Ca₂TeO (space group P4/mmm, no. 123)
functional: WC
remark: doubtful: it includes the strain energy of another functional's geometry
mixing energy relative to CaO and CaTe in the Fm3̄m structure: 709.6 meV per atom

Ca₄TeO₃ (space group Pm3̄m, no. 221)
functional: MS1
remark: doubtful: the cell and its end members may not have kept one structure
mixing energy relative to CaO and CaTe in the Fm3̄m structure: 701.8 meV per atom